## beta-trisilicon tetranitride (space group P63/m), In_Si
DD-RSH-CAM results
remark: this charge state isn't settled
In–N nearest-neighbour bond length for charge +1: 1.98 Å
Δr(In) from the lattice site, q = +1: 0.11 Å

## GaAl7N8 (space group Cm), In on Al's site, an ordered alloy, on the 2a site with 4 N neighbours at a mean 1.90 Å
DD-RSH-CAM results
In–N nearest-neighbour bond length for charge 0: 2.09 Å
Δr(In) from the lattice site, q = 0: 0.00 Å